Calculated properties

BaMgAu2Sn in I-4m2 was studied in DFT (r2SCAN), where its (ρλ)_max (worst transport axis) equals 26.2 ×10⁻¹⁶ Ω m².

Within DFT (r2SCAN), Ba4AuGa in C2/c is found to have a 4p orbital population per Ga atom (occupied states) of 3.4 and a centre of gravity of the occupied Ga 4p states with respect to the Fermi energy of -0.73 eV.

Within DFT (r2SCAN), VAlB4 in P6/mmm is found to have an average partial charge on vanadium by Bader partitioning of 1.31 e, an average partial charge on aluminum by Bader partitioning of 2.37 e and an average partial charge on boron by Bader partitioning of -0.92 e.

Within r2SCAN+rVV10, BiGaCl4 in C2/c is found to have an average electron effective mass of 0.81 m₀.

SrC8 in P6/mmm was studied in DFT (r2SCAN), where its C11 equals 704 GPa, its C12 equals 86.6 GPa, its C13 equals 27.6 GPa, its C33 equals 109 GPa and its C44 equals 13.3 GPa.

Within DFT (r2SCAN), Sc2NiZn3 in R-3m is found to have a density of states at the Fermi level of 0.62 per eV per atom.

Zr4Ni2Al5 in P2/m was studied in DFT (r2SCAN), where its partial DOS of Zr 4d states at E_F per eV and Zr atom equals 0.68, its partial DOS of Ni 3d states at E_F per eV and Ni atom equals 0.39 and its partial DOS of Al 3p states at E_F per eV and Al atom equals 0.24.

Within DFT (r2SCAN), VCrB3 in Cmcm is found to have a density of states at the Fermi level of 0.32 per eV per atom.